Simulation summary

r2SCAN+rVV10 on rescaled r2SCAN geometries predicts that He at a vacancy trap on the Si sublattice of orthorhombic RhSi (Pnma, orthorhombic) (nearest neighbors of He: 4 Rh) (remark: not checked against measurements) has a binding energy of interstitial He to the vacancy (positive if they attract, without zero-point energy) of 2.49 eV and a binding energy of interstitial He to the vacancy (positive if they attract, with zero-point energy from r2SCAN) of 2.55 eV.